DFT results

Si2ON2 (space group Cmc21), Ta on Si's site by DFT-HSE06 (remark: this charge state isn't settled) → shortest Ta–O separation, defect charge -4 1.96 Å, displacement of Ta from the lattice site in charge state -4 0.77 Å
corundum-type Ga₂O₃, Ta atom occupying a Ga lattice site (Ta_Ga) by DFT-HSE06 (remark: this charge state isn't settled) → shortest Ta–O separation, defect charge +2 1.90 Å, displacement of Ta from the lattice site in charge state +2 0.03 Å
YAG (Y₃Al₅O₁₂), Ta atom occupying an Al lattice site (Ta_Al), Wyckoff 16a site, 6-fold coordinated by O, mean neighbour distance 1.92 Å by DD-RSH-CAM → shortest Ta–O separation, defect charge +2 1.96 Å, displacement of Ta from the lattice site in charge state +2 0.00 Å, shortest Ta–O separation, defect charge +1 1.98 Å, displacement of Ta from the lattice site in charge state +1 0.00 Å, shortest Ta–O separation, defect charge 0 2.09 Å, displacement of Ta from the lattice site in charge state 0 0.01 Å
Hf1 O4 Zr1 (space group P1̄, triclinic), Ta interstitial (Taᵢ), ordered alloy by DFT-r2SCAN → shortest Ta–O separation, defect charge +5 1.90 Å, shortest Ta–O separation, defect charge +4 1.96 Å, shortest Ta–O separation, defect charge +2 2.08 Å, shortest Ta–O separation, defect charge +1 2.08 Å
Pb2ZrTiO6 (space group R3m), Ta on Zr's site by DFT-HSE06 (remark: this charge state isn't settled) → shortest Ta–O separation, defect charge +1 1.89 Å, displacement of Ta from the lattice site in charge state +1 0.05 Å, shortest Ta–O separation, defect charge 0 1.87 Å, displacement of Ta from the lattice site in charge state 0 0.04 Å
trigonal YOF, Ta interstitial (Taᵢ) by DD-RSH-CAM → shortest Ta–O separation, defect charge +5 1.96 Å, shortest Ta–O separation, defect charge +3 2.18 Å, shortest Ta–O separation, defect charge +2 2.23 Å, shortest Ta–O separation, defect charge +1 2.26 Å
o-HfO₂ (space group Pca2₁, orthorhombic), Ta atom occupying a Hf lattice site (Ta_Hf) by DFT-r2SCAN → shortest Ta–O separation, defect charge 0 2.02 Å, displacement of Ta from the lattice site in charge state 0 0.03 Å, shortest Ta–O separation, defect charge -1 2.11 Å, displacement of Ta from the lattice site in charge state -1 0.05 Å, shortest Ta–O separation, defect charge -3 2.03 Å, displacement of Ta from the lattice site in charge state -3 0.72 Å